Simulation summary

According to rev-vdW-DF2, WO$_{2}$ [P6$_{3}$/mmc] has a bulk modulus B of 130 GPa.
At the PBEsol level, NiSe [Fm$\bar{3}$m] (external pressure of 3 GPa) shows a bulk modulus B of 147 GPa.